Calculated properties

Ti2Pt2In in P4/mbm, (100) surface, 7.4 Å film; PBEsol+DMFT; largest lasting moment of a d shell in the paramagnet: 0.294 μB; largest instantaneous moment of a d shell: 1.625 μB; mass enhancement of the quasiparticles: 1.195
rhombohedral IrNi in #166, (10-10) surface plane, 5.3 Å film; PBEsol+SOC; net magnetic moment: 0.15 μB/atom
tetragonal Ga2Al3N4P in #119, As_N (next to 4 Al), 1 in 20; B3PW91; theoretical widest gap near the Fermi level: 1.161 eV; theoretical gap between filled and empty levels: 1.161 eV
trigonal CsVMo2O8 in #164, (10-10) surface plane, 4.9 Å film; PBEsol+SOC; theoretical band gap: 0.49 eV
monoclinic PdAuSn6Sb2 in #5; DFT (PBEsol); shear modulus (Hill average): 20.91 GPa; Young's modulus (Hill average): 56.78 GPa; Poisson's ratio (Hill average): 0.358; longitudinal speed of sound in a polycrystal: 3.312 km/s; transverse speed of sound in a polycrystal: 1.558 km/s; elastic Debye temperature: 180.3 K
monoclinic MnOF2 in #14, (010) surface plane, 12.3 Å film; DFT (PBEsol); density of states within about 0.2 eV of the Fermi level: 0.233 states/eV per atom; spin polarisation near the Fermi level: 100 %; largest spin moment on one atom: 3.562 μB
L12 Pd3Sn in Pm-3m, Pt substituting for Pd, 1 in 24; r2SCAN meta-GGA; lattice constant a: 4.003 Å; mean distance from the doped site to its 12 nearest neighbours: 2.833 Å; change in volume per atom: 0.076 %
trigonal Zr3PtNi2Zn3 in #157, V_Ni^×, 27-atom cell; r²SCAN+rVV10; density of states within about 0.4 eV of the Fermi level: 0.665 states/eV per atom